Calculated properties

formula & space group & system & theory & substitution energy [eV] \\
\hline
Rb3FeO3 & C2/m & Mg_Fe, substituted fraction x = 1/6 & r²SCAN & -0.6 \\